HSE gives Rb2Cu2HfS4 (C222) a lowest zone-centre optic mode frequency (negative when imaginary) of 41.77 cm^-1. PET-OMat-S (machine-learned potential) gives CaTaIr (P4/nmm, #129) (remark: without LO-TO splitting) a top zone-centre optical mode of 199 cm^-1. r²SCAN+D3(BJ) predicts that Al2Ga2TeSSe4 (Pm, #6) has a volume per atom of 23 Å³/atom. MACE-MPA-0 (machine-learned potential) gives Ba10LaMg (I4/mmm, #139) (remark: doubtful: it relaxed to a cell whose proportions differ from the given one's by over 8%) a C44 of 8.76 GPa, a Poisson's ratio (Hill) of 0.300, a polycrystalline longitudinal sound velocity of 2.283 km/s, a polycrystalline transverse sound velocity of 1.220 km/s and a θD^el of 105.9 K. PET-OMat-S (machine-learned potential) predicts that Sc3In2Al2N7 (R-3m) (-1% biaxial strain in the (0001) plane) has a strain energy per atom of 3.336 meV atom⁻¹ and a mean in-plane stress σ∥ (positive = tensile) of -4.894 GPa. GGA-PBEsol predicts that KRbZrClI3Br2 (P1) (remark: doubtful) has an average electron effective mass of 1.25 m0. PET-OMAD-S (machine-learned potential) gives RuIr3 (Pmmm) a volume per atom of 14 Å³/atom. GGA-PBEsol predicts that A15 Mo3Al (Pm-3n) has a bulk resistivity at room temperature of 19 μΩ cm. In the lab, it shows a resistivity of 45.9 μΩ cm (293 K). HSE gives HfTiNbZn (P4mm, #99) a volume per atom of 18 Å³/atom. PET-OMat-S (machine-learned potential) gives LiAg2NbSe4 (P-42m, #111) a volume per atom of 30 Å³/atom. WC predicts that SrAgGa3 (I4mm, #107) has a density of electronic states g(E) within roughly 0.2 eV on either side of the Fermi level of 0.345 states/eV per atom. r²SCAN predicts that BaSr2CaO4 (P4/mmm, #123) has a volume per atom of 18 Å³/atom.